hybrid DFT (HSE06) run on KMgBr3 (Cmcm) finished: computed least direct gap = 4.88 eV
r2SCAN+rVV10 run on orthorhombic H2O3V (Ima2, #46) finished: volume = 8.3 Å³/atom
vdW-DF-cx run on rhombohedral In2S2Ta (R-3m, #166) finished: net magnetic moment = 0.00 μB/atom
DFT (r2SCAN) run on HfBr2 (P-3m1), wavelength: 633, thickness: 10 finished: share of sunlight that a flat surface absorbs = 51 %, share of daylight that a film 10 nm thick passes = 85 %, width of the hyperbolic range of photon energy = 1.32 eV